Calculated properties

Q: What does DFT-PBE give for Sn₂GeSiO₈ (C2) (remark: doubtful: it includes the strain energy of another functional's geometry)?
A: The energy of mixing from Ge3SiO8 and Sn3SiO8 in the C2 structure is 74 meV/atom.